r2SCAN meta-GGA gives cubic ordered Ga₀.₈₇₅Al₀.₁₂₅P(100) (F4̄3m) (a half layer of Ga termination above 4 P) a vertical relaxation of surface gallium (negative towards the centre of the slab) of -1.07 Å.

r2SCAN meta-GGA gives tetragonal Mg₃Pd₂Rh(110) (P4/mmm) (Mg3Pd2Rh termination above Mg3Pd2Rh) a vertical relaxation of surface rhodium (negative towards the centre of the slab) of -0.12 Å, a vertical relaxation of surface magnesium (negative towards the centre of the slab) of 0.07 Å and a vertical relaxation of surface palladium (negative towards the centre of the slab) of -0.14 Å.

r2SCAN meta-GGA gives the (145̄0) face of rhombohedral potassium hexafluoroarsenate(V) (R3̄) (F termination above F, F and KAs) a vertical relaxation of surface fluorine (negative towards the centre of the slab) of 0.01 Å.

r²SCAN+rVV10 predicts that triclinic C₂H₈Br₃CuNO(001) (P1̄) (Br termination above H and Cu) has a vertical relaxation of surface bromine (negative towards the centre of the slab) of -0.24 Å.

r2SCAN meta-GGA gives orthorhombic dicobalt carbide(110) (Pnnm) (Co termination above Co and 2 C) a vertical relaxation of surface cobalt (negative towards the centre of the slab) of 0.00 Å.

r2SCAN meta-GGA predicts that tetragonal MoO₄Sn(110) (I4₁md) (a half layer of O termination above a half layer of O and SnMo) has a vertical relaxation of surface oxygen (negative towards the centre of the slab) of -0.14 Å.

r2SCAN meta-GGA predicts that orthorhombic NbRh(100) (Pmma) (NbRh termination above NbRh) has a vertical relaxation of surface niobium (negative towards the centre of the slab) of 0.01 Å and a vertical relaxation of surface rhodium (negative towards the centre of the slab) of -0.12 Å.

r2SCAN meta-GGA gives the (01-12) surface of V3Cr3Ga2 (R32) (ending in half a plane of Ga over VCr) a vertical relaxation of surface gallium (negative towards the centre of the slab) of -0.10 Å.

r2SCAN meta-GGA gives the (10-1) surface of Mg4Ag2In5 (P2/m) (ending in In over Mg) a vertical relaxation of surface indium (negative towards the centre of the slab) of -0.18 Å.

r2SCAN meta-GGA predicts that orthorhombic SiTa(101) (Immm) (Ta termination above 2 Si) has a vertical relaxation of surface tantalum (negative towards the centre of the slab) of -0.34 Å.

r²SCAN+U gives orthorhombic yttrium orthochromite(121) (Pnma) (O termination above 3 O) a vertical relaxation of surface oxygen (negative towards the centre of the slab) of -0.19 Å.

r²SCAN+rVV10 gives orthorhombic Ca₂FSb(001) (Cmce) (a half layer of Ca termination above F) a vertical relaxation of surface calcium (negative towards the centre of the slab) of -0.42 Å.

r²SCAN+rVV10 gives tetragonal indium monobismuthide(101) (P4/nmm) (In termination above Bi) a vertical relaxation of surface indium (negative towards the centre of the slab) of -0.35 Å.

r2SCAN meta-GGA gives orthorhombic NSiTi₃(130) (Cmcm) (Si termination above Ti) a vertical relaxation of surface silicon (negative towards the centre of the slab) of 0.12 Å.

r2SCAN meta-GGA gives the (11-22) surface of Y5Ge3O (P63/mcm) (ending in Y2Ge over 2 Ge) a vertical relaxation of surface yttrium (negative towards the centre of the slab) of -0.44 Å and a vertical relaxation of surface germanium (negative towards the centre of the slab) of -0.30 Å.

r²SCAN+U+rVV10 gives hexagonal rubidium nickel tribromide(112̄0) (P6₃/mmc) (a half layer of RbNiBr termination above Br) a vertical relaxation of surface bromine (negative towards the centre of the slab) of 0.66 Å, a vertical relaxation of surface rubidium (negative towards the centre of the slab) of -0.36 Å and a vertical relaxation of surface nickel (negative towards the centre of the slab) of -0.46 Å.

r²SCAN+rVV10 predicts that tetragonal BeSb₂Sn(001) (I4̄2d) (a half layer of Sb termination above BeSn) has a vertical relaxation of surface antimony (negative towards the centre of the slab) of 0.08 Å.

r2SCAN meta-GGA predicts that the (1110) surface of Be5Te3Se2 (I-4m2) (ending in Be5Te3Se2 over Be5Te3Se2) has a vertical relaxation of surface tellurium (negative towards the centre of the slab) of 0.26 Å and a vertical relaxation of surface selenium (negative towards the centre of the slab) of -0.05 Å.

r²SCAN+rVV10 gives monoclinic C₄H₄BrCsN₂O₃(001) (P2₁/c) (H termination above O) a vertical relaxation of surface hydrogen (negative towards the centre of the slab) of 0.07 Å.

r2SCAN meta-GGA gives tetragonal Fe₄Si₇Ta₄(101) (I4/mmm) (a half layer of Ta₂Si₂ termination above 2 Fe) a vertical relaxation of surface tantalum (negative towards the centre of the slab) of -0.35 Å and a vertical relaxation of surface silicon (negative towards the centre of the slab) of -0.47 Å.

r2SCAN meta-GGA gives orthorhombic CuKS₄Tb₂(100) (Cmcm) (CuKS4Tb2 termination above CuKS4Tb2) a vertical relaxation of surface potassium (negative towards the centre of the slab) of 0.13 Å, a vertical relaxation of surface copper (negative towards the centre of the slab) of -0.36 Å and a vertical relaxation of surface terbium (negative towards the centre of the slab) of -0.27 Å.

r2SCAN meta-GGA gives tetragonal O₄Pd₂Y(001) (I4₁/a) (a half layer of Pd termination above 2 O) a vertical relaxation of surface palladium (negative towards the centre of the slab) of -0.55 Å.

r2SCAN meta-GGA gives the (010) surface of UAu2Al (Pnma) (ending in half a plane of UAl over Au) a vertical relaxation of surface uranium (negative towards the centre of the slab) of -0.35 Å and a vertical relaxation of surface aluminum (negative towards the centre of the slab) of -0.41 Å.

r2SCAN meta-GGA predicts that rhombohedral yttrium orthoscandate(0001) (R3̄) (Y termination above 3 O) has a vertical relaxation of surface yttrium (negative towards the centre of the slab) of -0.34 Å.